* Cd2Zn2S3Se [P3m1], -1.5% biaxial strain in the (0001) plane: Stillinger-Weber (force field) (remark: without LO-TO splitting) highest-frequency Γ mode without LO–TO splitting 453 cm-1
* Si5CGe4 [R3m], +2% uniaxial strain along [0001]: GFN1-xTB (tight binding) calculated energy gap 0.00 eV
* In3GaTe2Se2 [P3m1], -2.4% biaxial strain in the (0001) plane: r²SCAN+rVV10 E(ε) − E(0) 9.269 meV atom⁻¹, average in-plane normal stress (+ tensile, − compressive) -2.069 GPa
* AuAl [R-3m]: PBEsol+SOC calculated energy gap 0.00 eV [experiment: AuAl (monoclinic B31, P21/m): band gap = 0 eV (metallic, no gap)]
* Li7TaO6 [R3]: DFT (PBEsol) orientationally averaged effective hole mass (harmonic average) 1.124 m₀
* TiNiSi2 [P4/mmm], +3% biaxial strain in the (001) plane: PET-OMat-S (machine-learned potential) volume 13.2 Å3/atom
* ordered Hf0.125Ti0.875Si [Pm], -0.8% uniaxial strain along [100]: DFT (PBE) volume 15.2 Å3/atom
* MnHfO3 [R3c]: DFT (PBE) (remark: doubtful) orientationally averaged effective hole mass (harmonic average) 6.364 m₀
* TmSc2CoGe3 [C2/m]: DFT (PBE) volume 18.5 Å3/atom
* MgTe3 [P-421m], -3% biaxial strain in the (001) plane: PET-MAD-S 1.6 (machine-learned potential) volume 33.9 Å3/atom
* InGaSe2, sheet: DFT (PBEsol) (remark: doubtful) electron affinity χ 4.39 eV
* Pd2Ni2SiGe3 [Pm], +1.5% uniaxial strain along [100]: DFT (PBEsol) calculated energy gap 0.00 eV
* ordered SnS1.25Se0.75 [R3m], +1.6% biaxial strain in the (0001) plane: DFT (PBE) average electron effective mass 0.36 m₀
* GaTe, sheet: HSE06@PBE calculated smallest valence-to-conduction band gap at the same k-point 2.499 eV
* ordered Ga0.75Al0.25Sb [P3m1]: DFT (PBEsol) volume 28.7 Å3/atom
* scandium(III) oxide (Sc2O3) [R3m], at 4 GPa: DFT (r2SCAN) ρ_calc 3.792 g/cm³, mean nearest-neighbour (NN) spacing 2.043 Å, minimum distance from Sc to any other atom 1.967 Å [experiment: Sc2O3 (cubic, Ia-3) at ambient pressure: density = 3.86 g/cm³ (293 K)]